DFT results

Task: estimate the HSE06 result for substitutional Os on the Ga site in wurtzite GaN (charge 0, spin 1/2, about Cs symmetry, nucleus: Ga with 4 N at 1.95 to 1.96 Å, 3.21 Å from the atom with the most spin).
Answer: quadrupole coupling eQVzz/h of ⁶⁹Ga 4.25 MHz, field-gradient asymmetry η 0.60, net spin on the atom (in its Voronoi cell) 0.008 electrons, net s spin on the atom (in its PAW sphere) 0.004 electrons, net p spin on the atom (in its PAW sphere) 0.004 electrons and net d spin on the atom (in its PAW sphere) 0.001 electrons

Q: What does DD-PBE0 on HSE06 geometries give for S on O's site next to S on O's site in β-Ga2O3 [C2/m] (charge +1, spin 1/2, on the O site with 3 Ga at a mean 1.91 Å and the O site with 3 Ga at a mean 1.91 Å, about Ci symmetry, nucleus: Ga with 5 O at 1.93 to 2.09 Å and 1 S at 2.36 Å, 2.36 Å from the atom with the most spin, mean of 2 alike) (remark: this charge is never the stable one)?
A: The quadrupole coupling eQVzz/h of ⁶⁹Ga is 6.95 MHz and the net spin on the atom (in its Voronoi cell) is 0.051 electrons.